compound  symmetry  method  vibrational free energy (50 K) [meV/atom]  vibrational free energy (100 K) [meV/atom]  vibrational free energy (200 K) [meV/atom]  vibrational free energy (298 K) [meV/atom]  vibrational free energy (600 K) [meV/atom]  vibrational free energy (1000 K) [meV/atom]
orthorhombic perovskite KCdF3  -  DFT (r2SCAN)  35  31  12  -18  -150  -384
BiMgMnO6  P-1  DFT (r2SCAN)  67  66  57  42  -41  -207
L10 MnPt  -  DFT (r2SCAN)  29  25  6  -25  -162  -403
Ba2MgB6O12  R-3  DFT (r2SCAN)  108  107  99  85  15  -127
BaCaTe4  P4/nbm  r2SCAN+rVV10  17  9  -22  -65  -240  -532
MgAs2Se4  R-3m  r2SCAN+rVV10  25  19  -4  -39  -189  -447
BaTm2ZnO5  Pnma  DFT (r2SCAN)  52  50  37  16  -87  -281
RuIn3  P42/mnm  DFT (r2SCAN)  24  18  -6  -42  -195  -457
Li2B2S5  Cmcm  DFT (r2SCAN)  64  62  50  30  -67  -251
LiB(OH)4  Pbca  DFT (r2SCAN)  189  189  185  176  129  26
Zn4MnSe4S  Imm2  DFT (r2SCAN)  30  25  5  -27  -166  -410
CuMoTeO6  P21212  r2SCAN+rVV10  67  65  54  36  -56  -233
NiCo5O12  P-1  r2SCAN+U+rVV10  85  85  80  70  7  -130
LiBaP  P63/mmc  r2SCAN+rVV10  36  32  13  -15  -145  -375
rock-salt PbS  -  r2SCAN+rVV10  19  11  -18  -60  -230  -517
spinel CdRh2O4  -  DFT (r2SCAN)  69  68  60  44  -38  -202